First-principles data

| Crystal | Symmetry | Case | Method | Remark | Result |
|---|---|---|---|---|---|
| Ag₄Pt | R3̄m | - | DFT-PBEsol | - | D(E) averaged from about 0.2 eV below to about 0.2 eV above EF 0.307 states/eV per atom; VRH shear modulus G 43.49 GPa; polycrystalline Young's modulus (Hill) 118.8 GPa; c11 233.5 GPa; c12 121.9 GPa; c13 100.5 GPa |
| SnSi5C2 | Pmm2 | +3.6% shear strain between [010] and [100] | GFN1-xTB (tight binding) | doubtful: it relaxed to a cell whose proportions differ from the given one's by over 8% | D(E) averaged from about 0.2 eV below to about 0.2 eV above EF 0.402 states/eV per atom; strain energy per atom 6.477 meV atom⁻¹; σ_shear 3.877 GPa |
| ordered Ta₀.₂Nb₀.₈ | C2/m | - | DFT (LDA) | - | D(E) averaged from about 0.2 eV below to about 0.2 eV above EF 1.515 states/eV per atom |
| CdI2-type HfTe₂ | - | under biaxial strain of -2.4% in the (0001) plane | DFT (LDA) | - | D(E) averaged from about 0.2 eV below to about 0.2 eV above EF 0.334 states/eV per atom; mean Fermi velocity ⟨vF⟩ 6.288 10⁵ m/s; strain energy per atom 10.17 meV atom⁻¹; mean in-plane stress σ∥ (positive = tensile) -2.465 GPa |